Simulation summary

The reaction MoO2Cl2 → MoOCl2* + O* (dissociative adsorption) on pristine Al(111) surface (1.10 nm² surface cell) was studied in RPBE//r²SCAN+rVV10 (remark: not checked against measurements; other bonds change too), where its energy of the product relative to the separated reactants equals -2.21 eV.
an isolated pair of neutral Al and Ti atoms (lowest electronic state found, relative to the separate atoms) was studied in scalar-relativistic MP2 (remark: not checked against measurements), where its interaction energy ΔE_int at 1.2 Å equals 28.71 eV, its interaction energy ΔE_int at 1.3 Å equals 18.59 eV, its interaction energy ΔE_int at 1.4 Å equals 12.26 eV, its interaction energy ΔE_int at 1.5 Å equals 8.210 eV, its interaction energy ΔE_int at 1.6 Å equals 5.295 eV and its interaction energy ΔE_int at 1.8 Å equals 1.763 eV.
aqueous Ge-H scission on germanium (GeH(GeH3)(OH)-H cluster) with F⁻ as the etching species (3 extra explicit H2O, [etchant] = 1 M, associative pathway) was studied in PBE0-D3(BJ)/SMD//B3LYP-D4 (remark: this method missed its lab check; in ωB97M-V/SMD it lies below a neighboring minimum, so is no barrier from that side), where its Gibbs energy ΔG of transition state 3 (hydrogen transfer step) with respect to infinitely separated reactants at 25 °C equals 132.5 kJ/mol.
a free-standing (-111) film of 3 cation layers cut from monoclinic (P21/c) ZrO2 (with 4 H2O taken up on each face per 44 Å² cell) was studied in one-shot HSE06 on r²SCAN+rVV10 orbitals and geometries (remark: the same calculation in r2SCAN+rVV10 missed its lab check), where its surface energy (mean of both faces, relative to the crystal and free H2O at 0 K) equals -0.28 J m⁻² and its ΔE_ads per H2O vs. the bare slab (exothermic if negative) equals -0.917 eV.
Within harmonic transition-state theory on RPBE//rev-vdW-DF2, the reaction HI* + O* → OH* + I* on Mo(110) is found to have a log₁₀(k_1/s⁻¹), forward step, per site with θ = 1 for each adsorbed reactant, T = 200 °C of 10.9, a log₁₀(k_1/s⁻¹), forward step, per site with θ = 1 for each adsorbed reactant, T = 300 °C of 11.2, a log₁₀(k_1/s⁻¹), forward step, per site with θ = 1 for each adsorbed reactant, T = 400 °C of 11.4 and a log10 of the backward rate constant in site⁻¹ s⁻¹ at 300 °C and unit coverages of 1.5.
A C atom (bonded to 3 H and O; one of 2 alike) of gaseous dimethyl ether (Me2O) (isolated gas-phase molecule) was studied in PBEsol ΔSCF on r²SCAN+rVV10 geometries, where its C 1s binding energy (referenced to the vacuum level, calibrated to one measured line) equals 292.22 eV and its C 1s core-level shift with respect to C bound to 4 H atoms in gaseous CH4 equals 1.38 eV.
Within r²SCAN+rVV10, initially bare RuAl(110), after adsorbing 12.0 O per nm² (1.00 nm² cell) (remark: a rebuilt layer, which a real surface needn't reach; r2SCAN+rVV10's magnetism here may be an artefact; this coverage is unstable against its neighbours, or a lower structure was missed) is found to have an initial mean Bader charge on lifted surface Al with 3 bonds to added O of 1.72 e, a mean Bader charge on the modified surface, lifted Al bonded to 3 added O of 2.48 e, an average length of the intact Al–Ru back bonds before surface modification (lifted surface Al bonded to 3 added O) of 2.578 Å and a d_avg of uncleaved aluminum–ruthenium back bonds once the surface is modified (lifted surface Al carrying 3 added O) of 2.618 Å.
Within harmonic transition-state theory on optB88-vdW//rev-vdW-DF2, the dissociation step *CHC(C)C → *CCC + *CH on the (10-15) facet of Ru (remark: the same calculation in rev-vdW-DF2 missed its lab check on barriers) is found to have a log10 of the forward rate constant in s⁻¹ at 200 °C of 7.2, a log10 of the forward rate constant in s⁻¹ at 300 °C of 8.3, a log10 of the forward rate constant in s⁻¹ at 400 °C of 9.1 and a log10 of the backward rate constant in site⁻¹ s⁻¹ at 300 °C and unit coverages of 0.4.
The reaction O-H* + Hf(OtBu)4 → O-Hf(OtBu)3* + tBuOH (Hf(OtBu)4 = tetrakis(tert-butoxo)hafnium) at a full inhibitor layer of aniline (bound by aniline + OH* → C6H6N* + H2O; 4.2 per nm²), less one molecule per cell, on a-HfO2 slab with 6.7 surface OH per nm² (1.19 nm² supercell, gas pressure 10 Pa) was studied in transition-state theory on optB88-vdW//r²SCAN+rVV10 (remark: not checked against measurements; a surface atom is drawn up, over an unknown barrier; an unconfirmed saddle; crowded by its periodic images; one patch of a glass that a learned potential made; with estimated vibrations), where its Arrhenius activation energy at 250 °C, relative to the adsorbed state equals 1.33 eV and its log10(k/s⁻¹) from the adsorbed state at 250 °C equals -1.9.
the CsCl-type NiAl(110)–rock-salt TaN(111)–CsCl-type NiAl(110) trilayer with 7 atomic planes of N-terminated TaN (layers given from bottom to top, coincidence supercell of 8:11:8 surface cells, strain ≤ 2.4%, close-packed directions rotated by 8° then 8° from one crystal to the next) was studied in r²SCAN (remark: an idealized interface; a lower structure may exist), where its interlayer spacing at the bottom NiAl/TaN interface equals 1.70 Å, its shortest Al–N interatomic distance at the lower NiAl/TaN interface equals 1.86 Å, its shortest Al–Ta interatomic distance at the lower NiAl/TaN interface equals 2.90 Å, its shortest Ni–N interatomic distance at the lower NiAl/TaN interface equals 1.88 Å and its shortest Ni–Ta interatomic distance at the lower NiAl/TaN interface equals 2.59 Å.
Within transition-state theory on optB88-vdW//r²SCAN+rVV10 (no better than guessing on published processes), the initial uptake of HfCl4 after the inhibitor 2,2,6,6-tetramethyl-3,5-heptanedione (enol) (100 Pa; a full layer wherever it stays) on clean Cu(111) compared with amorphous SiO2 with an OH density of 4.1 nm⁻² (precursor partial pressure 10 Pa) (remark: r2SCAN+rVV10 missed its lab check on sticking probabilities; first steps on ideal surfaces, not a film's selectivity; one patch of a glass that a learned potential made; the slab has a lower form; this approach missed its lab check on selectivity; uptake on Cu(111) may be too high; uptake on SiO2 is rough) is found to have a log10 of the uptake rate ratio of Cu(111) to SiO2 at 150 °C of 0.0 and a log10 of the uptake rate ratio of Cu(111) to SiO2 at 250 °C of 1.3.
Within transition-state theory on rev-vdW-DF2//r²SCAN+rVV10 (no better than guessing on published processes), the initial uptake of MoOCl4 after the inhibitor acetylacetone (enol) (100 Pa; a full layer wherever it stays) on clean W(110) compared with amorphous SiO2 with an OH density of 4.1 nm⁻² (precursor partial pressure 10 Pa) (remark: this method missed its lab check on sticking probabilities; first steps on ideal surfaces, not a film's selectivity; one patch of a glass that a learned potential made; the limits are for a further step that takes 1 s or no time; the slab has a lower form; this approach missed its lab check on selectivity; uptake on W(110) is rough) is found to have a lower bound on the uptake rate on W(110) relative to that on SiO2 at 250 °C, as log10 of -6.3, a lower bound on the uptake rate on W(110) relative to that on SiO2 at 400 °C, as log10 of -7.9, a lower bound on the uptake rate on W(110) relative to that on SiO2 at 550 °C, as log10 of -8.8, an orders of magnitude by which uptake on W(110) is faster than on SiO2 at 250 °C, upper limit of 2.2, an orders of magnitude by which uptake on W(110) is faster than on SiO2 at 400 °C, upper limit of 2.0 and an orders of magnitude by which uptake on W(110) is faster than on SiO2 at 550 °C, upper limit of 1.7.